crystal & symmetry & functional & result \\
\hline
SnAl$_{4}$Pd$_{3}$La$_{2}$ & P-4m2, tetragonal & DFT-r2SCAN & reflectance at 450 nm 51 %; reflectance at 550 nm 55 %; reflectance at 633 nm 53 %; reflectance at 650 nm 53 % \\
Pt$_{14}$PdMo & P4/mmm, tetragonal & DFT-r2SCAN & Mo 4d electron count per atom (filled states) 5.0; occupied Mo 4d band centre relative to E$_{F}$ -3.55 eV; Pd 4d electron count per atom (filled states) 9.2; occupied Pd 4d band centre relative to E$_{F}$ -2.89 eV; Pt 5d electron count per atom (filled states) 8.9; occupied Pt 5d band centre relative to E$_{F}$ -3.48 eV \\